Calculated properties

formula  system  functional  remark  result
the aqueous oxidation of the Ge-Ge bond of GeH3-GeH3 (a cluster model of germanium) by H2O2 with HCl  3 further explicit waters, etchant at 1 mol/L, its parts already together, one-step oxidation  r2SCAN-D4/SMD//B3LYP-D4  this method missed its lab check; ωB97M-V's barriers for Ge and SiGe are far above those from measured etch rates  ΔG‡(25 °C, largest rise from reactants or any earlier minimum) 99.0 kJ/mol; log10 of the pseudo-first-order Eyring rate constant per bond in s⁻¹ at 25 °C and 1 mol/L preassociated etchant -4.5
aqueous Si-O scission with HF2⁻ as the etching species (Si(OSiH3)F2-OSiH3 cluster for SiO2)  1 further explicit water, etchant at 1 mol/L, associative path  LC-ωPBE-D3(BJ)/SMD//B3LYP-D4  this method missed its lab check; with so few waters the barrier may be far off  ΔG‡(25 °C, largest rise from reactants or any earlier minimum) 46.5 kJ/mol; log10(k_Eyring/s⁻¹) per bond at 25 °C with 1 mol/L etchant 4.6
B–O bond cleavage in B(OH)2-OSi(OH)3 (a borosilicate glass cluster model) by OH⁻ in aqueous solution  with 2 extra explicit water molecules and 1 M etchant, via an associative route  ωB97M-V/C-PCM//B3LYP-D4  this method missed its lab check  ΔG‡(25 °C, largest rise from reactants or any earlier minimum) 52.9 kJ/mol; log10(k_Eyring/s⁻¹) per bond at 25 °C with 1 mol/L etchant 3.5
silicon nitride Si-N scission by HF2⁻ with NH4⁺ (aqueous, cluster model Si(NHSiH3)(OH)2-NHSiH3)  3 more waters included explicitly, 1 mol dm⁻³ etchant with its components already associated, proceeds associatively, not by the lowest path found  LC-ωPBE-D3(BJ)/SMD//B3LYP-D4  this method missed its lab check; ωB97M-V's Si-N barriers are far below those from measured etch rates  ΔG‡(25 °C, largest rise from reactants or any earlier minimum) 50.6 kJ/mol
H3O⁺-assisted aqueous reaction of HF with the low-k SiOCH model cluster Si(OH)F2-CH3 that breaks the Si–C bond  3 more waters included explicitly, 1 mol dm⁻³ etchant with its components already associated, proceeds associatively, not by the lowest path found  PBE0-D3(BJ)/SMD//B3LYP-D4  this method missed its lab check  ΔG‡(25 °C, largest rise from reactants or any earlier minimum) 152.6 kJ/mol
hydrolytic cleavage of the Si–O bond in aqueous SiH3-OH  neat H₂O, 3 added explicit H₂O, direct route other than the lowest-lying one located, no intermediate adduct  LC-ωPBE-D3(BJ)/SMD//B3LYP-D4  this method missed its lab check  ΔG‡(25 °C, largest rise from reactants or any earlier minimum) 92.8 kJ/mol
the aqueous cleavage of the Si-Ge bond of SiH(GeH3)(OH)-GeH3 (a cluster model of SiGe) by acid hydrolysis with H3O⁺  3 further explicit waters, etchant at 1 mol/L, direct path with no adduct  LC-ωPBE-D3(BJ)/SMD//B3LYP-D4  this method missed its lab check; probably too high, as the hydronium must stay beside the bond; ωB97M-V's barriers for Ge and SiGe are far above those from measured etch rates  ΔG‡(25 °C, largest rise from reactants or any earlier minimum) 151.7 kJ/mol; log10(k_Eyring/s⁻¹) per bond at 25 °C with 1 mol/L etchant -13.8
Si–Si bond oxidation by H2O2 in the presence of NH3 in water (Si(SiH3)2F-SiH3 cluster model of Si)  3 more explicit waters, c(etchant) = 1 mol/L, etchant preassembled, oxidation in multiple steps  ωB97M-V/SMD//B3LYP-D4  this method missed its lab check  ΔG‡(25 °C, largest rise from reactants or any earlier minimum) 33.3 kJ/mol; log10 of the pseudo-first-order Eyring rate constant per bond in s⁻¹ at 25 °C and 1 mol/L preassociated etchant 7.0
breaking of the Si-N bond by HF2⁻(aq) in SiN_x modeled as the cluster Si(NH2)3-NH2  1 further explicit water, etchant at 1 mol/L, associative path  ωB97M-V/C-PCM//B3LYP-D4  this method missed its lab check; with so few waters the barrier may be far off; ωB97M-V's Si-N barriers are far below those from measured etch rates  ΔG‡(25 °C, largest rise from reactants or any earlier minimum) 66.7 kJ/mol; log10(k_Eyring/s⁻¹) per bond at 25 °C with 1 mol/L etchant 1.1
F⁻-induced cleavage of the Si-C bond of SiF3-CH2F in water (cluster model of an as-deposited or plasma-treated low-k film)  with 3 extra explicit water molecules and 1 M etchant, via an associative route  DLPNO-CCSD(T)/CBS//B3LYP-D4 plus ωB97M-V/SMD solvation  this method missed its lab check  ΔG‡(25 °C, largest rise from reactants or any earlier minimum) 129.1 kJ/mol; log10(k_Eyring/s⁻¹) per bond at 25 °C with 1 mol/L etchant -9.8
the aqueous cleavage of the Ga-O bond of Ga(OH)2(H2O)-OZn(OH)(H2O)2 (a cluster model of an oxide of In, Ga, Zn or Sn, such as IGZO or ITO) by OH⁻  3 further explicit waters, etchant at 1 mol/L, hydrolysis  LC-ωPBE-D3(BJ)/SMD//B3LYP-D4  this method missed its lab check; the metal has fewer neighbors than in many solids, so may react far more easily than its film; the metal may hold too few waters; ωB97M-V's barriers on metals are below measured ones; forms with a further bridge, which can be much lower, were left out  ΔG‡(25 °C, largest rise from reactants or any earlier minimum) 28.5 kJ/mol; log10(k_Eyring/s⁻¹) per bond at 25 °C with 1 mol/L etchant 7.8
aqueous Si-O scission with HF2⁻ as the etching species (Si(OH)2F-OSiH3 cluster for SiO2)  extra explicit waters: 4, etchant: 1 M, mechanism: associative, path: alternative to the lowest found  r2SCAN-D4/SMD//B3LYP-D4  this method missed its lab check  ΔG‡(25 °C, largest rise from reactants or any earlier minimum) 30.4 kJ/mol
the aqueous cleavage of the Si-N bond of Si(SiH3)(NH2)2-NHSiH3 (a cluster model of silicon-rich nitride) by HF with H3O⁺  3 further explicit waters, etchant at 1 mol/L, its parts already together, associative path  PBE0-D3(BJ)/SMD//B3LYP-D4  this method missed its lab check; probably overstates the barrier, as another protonated group would leave first; ωB97M-V's Si-N barriers are far below those from measured etch rates  overall free-energy barrier ΔG‡ (25 °C, largest climb from the reactants or any earlier minimum, even an off-pathway one) 41.6 kJ/mol; log10 of the pseudo-first-order Eyring rate constant per bond in s⁻¹ at 25 °C and 1 mol/L preassociated etchant 5.5
Si–N hydrolysis at Si(NH2)2-NH in cyclic Si(NH2)2NH(SiH2NH)3 (silicon nitride cluster model, aq, H3PO4-assisted)  with 3 extra explicit water molecules and 1 M etchant, via an associative route  ωB97M-V/SMD//B3LYP-D4  this method missed its lab check; probably overstates the barrier, as another protonated group would leave first; another path, with a much lower barrier, may be taken instead; ωB97M-V's Si-N barriers are far below those from measured etch rates  ΔG‡(25 °C, largest rise from reactants or any earlier minimum) 52.9 kJ/mol; log10(k_Eyring/s⁻¹) per bond at 25 °C with 1 mol/L etchant 3.5
Ge–Ge bond scission in the Ge model cluster Ge(GeH3)(OH)2–GeH3 by F⁻(aq)  with 6 extra explicit water molecules and 1 M etchant, via an associative route  r2SCAN-D4/SMD//B3LYP-D4  this method missed its lab check; ωB97M-V's barriers for Ge and SiGe are far above those from measured etch rates  ΔG‡(25 °C, largest rise from reactants or any earlier minimum) 99.3 kJ/mol; log10(k_Eyring/s⁻¹) per bond at 25 °C with 1 mol/L etchant -4.6
the aqueous cleavage of the Si-Si bond of SiH(SiH3)(OH)-SiH3 (a cluster model of silicon) by HF2⁻ with NH4⁺  3 further explicit waters, etchant at 1 mol/L, its parts already together, associative path  r2SCAN-D4/SMD//B3LYP-D4  this method missed its lab check  ΔG‡(25 °C, largest rise from reactants or any earlier minimum) 78.5 kJ/mol; log10 of the pseudo-first-order Eyring rate constant per bond in s⁻¹ at 25 °C and 1 mol/L preassociated etchant -1.0